According to r2SCAN+rVV10, orthorhombic KBiFe<sub>2</sub>O<sub>5</sub> (Pbcn) has a formation energy of -1.68 eV/atom.
According to r²SCAN, kesterite Cu<sub>2</sub>ZnSiTe<sub>4</sub> has a formation energy of -0.23 eV/atom.
At the GGA-PBE level, rhombohedral Ca<sub>2</sub>AsI (R-3m) shows a formation energy of -1.42 eV/atom.
At the r2SCAN+rVV10 level, orthorhombic LiCdGa<sub>3</sub>Sb<sub>4</sub> (I222) shows a formation energy of -0.23 eV/atom.
At the r2SCAN+rVV10 level, triclinic potassium triborate (P1) (nonmagnetic calculation) shows a formation energy of -2.59 eV/atom. In experiments on KB3O5 (phase not stated), the formation enthalpy is -2.6679 eV/atom (polycrystal, 298 K, solution calorimetry).
According to r²SCAN, hexagonal EuZn<sub>5</sub> (P6/mmm) has a formation energy of -0.29 eV/atom.
At the r2SCAN+U level, orthorhombic LiMgVF<sub>7</sub> (Imma) shows a formation energy of -3.27 eV/atom.
At the r²SCAN level, Hg2Mn2OF6 (Fd-3m) shows a formation energy of -2.13 eV/atom.
According to r2SCAN+U, Sr2FeCrO6 (I4mm) has a formation energy of -2.43 eV/atom.
At the r²SCAN level, tetragonal Fe<sub>2</sub>Hg<sub>3</sub>Se<sub>2</sub> (I4/mmm) shows a formation energy of -0.20 eV/atom.
At the r²SCAN level, orthorhombic Cs<sub>2</sub>Ni<sub>3</sub>Se<sub>4</sub> (Fmmm) shows a formation energy of -0.78 eV/atom.
At the r²SCAN level, hexagonal Ba<sub>5</sub>CdPb<sub>3</sub> (P6<sub>3</sub>/mcm) shows a formation energy of -0.60 eV/atom.
At the r²SCAN level, Be2AlSbO6 (C2) shows a formation energy of -2.46 eV/atom.
At the r2SCAN+U level, triclinic BiNiReO<sub>6</sub> (P-1) shows a formation energy of -1.57 eV/atom.
At the r2SCANh level, tetragonal hafnium oxide (I4<sub>1</sub>/acd) shows a formation energy of -3.76 eV/atom. Measurements on HfO2 (monoclinic, P21/c) find a formation enthalpy of -1144.7 kJ/mol (298 K).
At the HSE06+D3 level, tetragonal bismuth oxide (P4/nmm) shows a formation energy of -1.06 eV/atom. Experimentally, Bi2O3 (P21/c) has a formation enthalpy of -1.19 eV/atom.
At the GGA-PBE level, monoclinic Ca<sub>2</sub>Mn<sub>3</sub>O<sub>8</sub> (C2/m) shows a formation energy of -2.21 eV/atom.
At the r2SCAN+rVV10 level, rhombohedral GaV<sub>2</sub>Cl<sub>7</sub> (R-3) shows a formation energy of -1.58 eV/atom.
At the r2SCAN+rVV10 level, full-Heusler Fe2TaAl (Fm-3m) shows a formation energy of -0.30 eV/atom.
According to r2SCAN+rVV10, monoclinic ZnMnPN<sub>3</sub> (P2<sub>1</sub>) has a formation energy of -0.64 eV/atom.
At the HSE level, monoclinic LiBe(CO<sub>3</sub>)F (Cc) shows a formation energy of -2.31 eV/atom.
According to r2SCAN+rVV10, orthorhombic TiSnS<sub>3</sub> (Pnma) has a formation energy of -1.09 eV/atom.
According to GGA-PBE, rhombohedral Sc<sub>2</sub>Co<sub>4</sub>BeSi (R-3m) has a formation energy of -0.40 eV/atom.
According to r²SCAN, CsTa(PO4)2 (R-3) has a formation energy of -2.68 eV/atom.